Computed values

CdZn2Be2S5 in P1 / r²SCAN+rVV10 / V/N: 18.1 Å³ per atom